DFT results

When neutral germanium on the vanadium site (Ge(V)) in Ge2 Si2 V1 W1 in Amm2 (36-atom host supercell) is calculated with DFT (PBE), the average DOS within approximately ±0.4 eV of the Fermi level is 0.338 states/eV per atom.
When Ag2 Au1 Pt3 in P4/mmm is calculated with DFT (PBE) (remark: doubtful), the average DOS within approximately ±0.4 eV of the Fermi level is 0.743 states/eV per atom.
We ran DFT-LDA on Cu1 S2 Zn1 in P-4m2 and found that its average DOS within approximately ±0.4 eV of the Fermi level is 0.548 states/eV per atom.
We ran DFT (PBEsol) on hP12-WB2 and found that its average DOS within approximately ±0.4 eV of the Fermi level is 0.276 states/eV per atom.
We ran WC on Al5 Ga2 in R-3m and found that its average DOS within approximately ±0.4 eV of the Fermi level is 0.407 states/eV per atom.
We ran DFT (r2SCAN) on ordered ZrSi0.5Ge0.5 in Pmmm and found that its average DOS within approximately ±0.4 eV of the Fermi level is 0.415 states/eV per atom.
When Si5C2Ge3 in Cm is calculated with DFT (PBE), the average DOS within approximately ±0.4 eV of the Fermi level is 0.134 states/eV per atom.
When a boron substitutional on carbon (B(C)) (site 1 of 4) in C6 Hf1 Nb1 Ta4 in P2/m (1-in-12 replacement) is calculated with vdW-DF, the average DOS within approximately ±0.4 eV of the Fermi level is 0.306 states/eV per atom.
We ran DFT (PBE) on As1 Si1 Ta1 in P4/nmm (biaxially strained by +1% in the (001) plane) and found that its average DOS within approximately ±0.4 eV of the Fermi level is 0.247 states/eV per atom.
When neutral tellurium on the tin site (Te(Sn)) in S2 Se1 Sn1 Te1 W1 in P3m1 (24-atom host supercell) is calculated with rev-vdW-DF2, the average DOS within approximately ±0.4 eV of the Fermi level is 0.195 states/eV per atom.
When rhombohedral Sb in R-3m is calculated with rev-vdW-DF2, the average DOS within approximately ±0.4 eV of the Fermi level is 0.196 states/eV per atom.
We ran DFT (PBEsol) on Ba4 Bi3 in I-43d (remark: doubtful) and found that its average DOS within approximately ±0.4 eV of the Fermi level is 0.610 states/eV per atom.
When Sb substituting for Ge in Si4GeSn3 in Cm (1 in 4) is calculated with DFT (PBE), the average DOS within approximately ±0.4 eV of the Fermi level is 0.139 states/eV per atom.
We ran optB86b-vdW on Al substituting for Ni in CoPtPdNi in Pmmm (25% Al) and found that its average DOS within approximately ±0.4 eV of the Fermi level is 1.340 states/eV per atom, its spin polarization around the Fermi energy is -64.78 %, its cell spin magnetic moment is 11.93 μB and its maximum atom-resolved spin moment is 1.902 μB.
We ran LAK on a boron substitutional on carbon (B(C)) (site 3 of 3) in C6 Ta5 Zr1 in P-3m1 (doped with 16.7% boron) and found that its average DOS within approximately ±0.4 eV of the Fermi level is 0.290 states/eV per atom.
When a zinc substitutional on aluminum (Zn(Al)) (site 2 of 2) in Al1 Nb1 in Cmmm (doped with 16.7% zinc) is calculated with WC, the average DOS within approximately ±0.4 eV of the Fermi level is 0.544 states/eV per atom.
We ran DFT (PBE) on Ge substituting for As in NiAsSe in P213 (1 in 8) and found that its average DOS within approximately ±0.4 eV of the Fermi level is 0.487 states/eV per atom.
When a neutral silicon monovacancy (V(Si)) in C6 Mo1 Si2 Ti3 in C2 (36-atom host supercell) is calculated with DFT (r2SCAN) (remark: doubtful: the average over energy may be far from the value at the Fermi level itself, and can even change the other way), the average DOS within approximately ±0.4 eV of the Fermi level is 0.280 states/eV per atom.
We ran DFT (r2SCAN) on a neutral Ni vacancy (site 2 of 2) in MgNi4S8 in R-3m (26-atom cell) and found that its average DOS within approximately ±0.4 eV of the Fermi level is 0.477 states/eV per atom.
We ran LAK on O4 Ta1 W1 in P-421m and found that its average DOS within approximately ±0.4 eV of the Fermi level is 0.338 states/eV per atom.
We ran DFT-LDA on ordered Sr0.5Ca0.5 in Pmma and found that its average DOS within approximately ±0.4 eV of the Fermi level is 1.181 states/eV per atom and its ΔH_mix from the P63/mmc end members Sr and Ca is 7.688 meV/atom.
We ran PW91 on a two-dimensional (2D) nanosheet of Hf1 S2 Se2 Sn1 (remark: doubtful) and found that its average DOS within approximately ±0.4 eV of the Fermi level is 0.144 states/eV per atom.
When C2 N5 Ti7 in C2/m is calculated with DFT (PBEsol), the average DOS within approximately ±0.4 eV of the Fermi level is 0.346 states/eV per atom.
When a lead substitutional on molybdenum (Pb(Mo)) (next to 4 Mo and 4 W) in Mo2 W1 in C2/m (1-in-24 replacement) is calculated with DFT (PBE), the average DOS within approximately ±0.4 eV of the Fermi level is 0.563 states/eV per atom.
When WMoCuAl5 in P4/mmm is calculated with DFT (PBE), the average DOS within approximately ±0.4 eV of the Fermi level is 0.177 states/eV per atom.
When Cu4 Na1 O3 S1 in P3m1 is calculated with DFT (PBE), the average DOS within approximately ±0.4 eV of the Fermi level is 0.373 states/eV per atom.
We ran DFT (PBEsol) on Li1 Mg7 in P-6m2 (biaxially strained by +0.5% in the (0001) plane) and found that its average DOS within approximately ±0.4 eV of the Fermi level is 0.398 states/eV per atom.
We ran DFT (PBEsol) on Ag2 Ge1 O3 in Pmmn (remark: doubtful) and found that its average DOS within approximately ±0.4 eV of the Fermi level is 0.121 states/eV per atom.
When a tin substitutional on indium (Sn(In)) (next to 1 P and 3 Sb) in ordered InP0.5Sb0.5 in R3m (doped with 25% tin) is calculated with DFT (PBE), the average DOS within approximately ±0.4 eV of the Fermi level is 0.311 states/eV per atom.
We ran DFT (PBE) on a vanadium substitutional on silicon (site 3 of 3) in C1 Ge4 Si3 Sn2 in Imm2 (1-in-9 replacement) and found that its average DOS within approximately ±0.4 eV of the Fermi level is 0.231 states/eV per atom, its spin polarization around the Fermi energy is 20.99 %, its cell spin magnetic moment is 1.926 μB and its maximum atom-resolved spin moment is 1.582 μB.
We ran DFT (PBE) on Ir1 Pt1 W2 in Pmm2 and found that its average DOS within approximately ±0.4 eV of the Fermi level is 0.561 states/eV per atom.
We ran DFT (PBEsol) on the neutral germanium self-interstitial (Ge(i)) in C1 Ge1 Si2 in Pmm2 (32-atom host supercell) and found that its average DOS within approximately ±0.4 eV of the Fermi level is 0.161 states/eV per atom.